DFT results

gaseous Sc(iPr)Cl2⁺, doublet, rearranged, cation of: dichloro(isopropyl)scandium
functional: ωB97X-D3(BJ)
q_Hirshfeld(Sc): 0.70 e
Hirshfeld atomic charge of each Cl: -0.15 e
net Hirshfeld spin population at the Sc site: 0.14
lowest Hirshfeld spin population on a single Cl atom: 0.01
max. Hirshfeld spin on any one Cl atom: 0.02

gaseous Sc(NH2)(NEtMe)2, name: amidobis(ethylmethylamido)scandium
functional: ωB97X-D3(BJ)
q_Hirshfeld(Sc): 0.67 e
q_Hirshfeld(NH2 ligand): -0.27 e
least positive Hirshfeld charge on one ethylmethylamido ligand: -0.21 e
most positive Hirshfeld charge on one ethylmethylamido ligand: -0.18 e